Calculated properties

RPBE//rev-vdW-DF2 run on atomic H adsorbed on Mo(321) precovered with 1.8 C6H6 per nm², 1.67 nm² cell (remark: the same calculation in rev-vdW-DF2 missed its lab check on clean surfaces) finished: formation energy referenced to gas-phase H2 = -0.61 eV
rev-vdW-DF2 run on CH2OH adsorbed on Ir(211) with a precoverage of 9.1 CO nm⁻², periodic surface cell of 1.09 square nanometres (remark: this method missed its lab check on clean surfaces; the layer rearranges into a higher form than its reference, and a lower one may exist) finished: formation energy w.r.t. CH4(g) + H2O(g) + H2(g) = 1.29 eV
rev-vdW-DF2 run on CHNH adsorbed on Al/Cu-terminated θ-CuAl2(101) (remark: this method missed its lab check) finished: formation energy w.r.t. CH4(g) + NH3(g) + H2(g) = 1.40 eV
optB88-vdW//rev-vdW-DF2 run on O(ads) on Rh(211) predosed with O to 7.9 atoms per nm², periodic surface cell of 1.78 square nanometres (remark: the same calculation in rev-vdW-DF2 missed its lab check on clean surfaces; the layer rearranges into a higher form than its reference, and a lower one may exist) finished: formation energy (reference species: H2O(g), H2(g)) = 0.87 eV
hybrid DFT (HSE06) run on O_i near the SiO2/4H-SiC(0001) and (000-1) interfaces (structure model 3), 0.3 Å into the 4H-SiC from interface 1, the Si face, (0001), of 4H-SiC against SiO2, bonded to 2 Si at charge 0, bonded to 2 Si at charge -2, Fermi level at the VBM of 4H-SiC, against O2 molecules (remark: one site in one model; the defect moves or rebonds away from this site; not checked against measurements) finished: defect formation energy in charge state 0 = 1.00 eV
optB88-vdW//rev-vdW-DF2 run on SiHCl2 adsorbed on Si-terminated CoSi2(111) precovered with 2.7 Me-amd per nm², 1.49 nm² cell, Me-amd: N,N'-dimethylacetamidinate (remark: the same calculation in rev-vdW-DF2 missed its lab check on clean surfaces; the layer has a lower arrangement that the search missed) finished: formation energy w.r.t. HCl(g) + SiH4(g) + H2(g) = -2.98 eV
r²SCAN+rVV10//rev-vdW-DF2 run on adsorbed CHCCH on Hf/N-terminated HfN(100) (remark: the same calculation in rev-vdW-DF2 missed its lab check) finished: formation energy (reference species: CH4(g), H2(g)) = 3.97 eV
optB88-vdW//rev-vdW-DF2 run on CH2CH2OH adsorbed on a (0001) ruthenium surface already carrying 2.5 acetylacetonate groups per square nanometer, 1.59 nm² cell, acac: acetylacetonate (remark: the same calculation in rev-vdW-DF2 missed its lab check on clean surfaces) finished: formation energy w.r.t. CH4(g) + H2O(g) + H2(g) = 1.42 eV
optB88-vdW//rev-vdW-DF2 run on adsorbed CH3CH2CHC on Al/Ru-terminated RuAl(110) (remark: the same calculation in rev-vdW-DF2 missed its lab check) finished: formation energy (reference species: CH4(g), H2(g)) = 2.77 eV
HISS run on a Ga vacancy near the interface of Al2O3 on As-terminated In0.5Ga0.5As(001), 2.4 Å into the In0.5Ga0.5As from interface 1, the upper As-terminated (001) face of In0.5Ga0.5As against Al2O3, at a site bonded to 4 As, Fermi level at the VBM of In0.5Ga0.5As, against α-Ga (remark: one site in one model; includes a wider rearrangement of the stack; not converged with the cell's size; a hybrid's energy for a metal is a doubtful reference; not checked against measurements) finished: defect formation energy in charge state -1 = 2.32 eV, defect formation energy in charge state -3 = 4.20 eV